DFT results

an extra Mo atom in amorphous Al3O3N, charge 0, mean over cells' lowest sites; PBEsol on r2SCAN geometries (remark: not checked against measurements; a learned potential made the glass); incorporation energy with respect to bulk Mo 4.70 eV; incorporation energy relative to an isolated Mo atom -2.41 eV